Calculated properties

SrP7 (P21/c)
functional: HSE06
calculated bandgap: 1.70 eV